freestanding (210)-oriented antipolar Pbca HfO2 thin film with a thickness of 8 cation layers, indexed on a 10.0 × 5.2 × 5.0 Å cell, with 3 H2O taken up on each face per 73 Å² cell by r²SCAN+rVV10 (remark: not checked against measurements) → d_1,2 (cation layers numbered from the surface, mean of both surfaces) 1.504 angstrom, d_2,3 (cation layers numbered from the surface, mean of both surfaces) 2.081 angstrom, d_3,4 (cation layers numbered from the surface, mean of both surfaces) 1.539 angstrom, d_4,5 (cation layers numbered from the surface, mean of both surfaces) 2.067 angstrom
isolated GaN(0001) slab of 6 cation planes built from the P6_3mc wurtzite phase, 2×2 cell, with 1 × (N³⁻ added on the positive face and N³⁻ taken off on the negative face) per 35 Å² cell by r²SCAN+rVV10 (remark: not checked against measurements) → separation of cation layers 1 and 2 (layer 1 at the face with positive polarization charge) 2.609 angstrom, separation of cation layers 2 and 3 (layer 1 at the face with positive polarization charge) 2.595 angstrom, separation of cation layers 3 and 4 (layer 1 at the face with positive polarization charge) 2.591 angstrom, separation of cation layers 4 and 5 (layer 1 at the face with positive polarization charge) 2.592 angstrom, separation of cation layers 5 and 6 (layer 1 at the face with positive polarization charge) 2.590 angstrom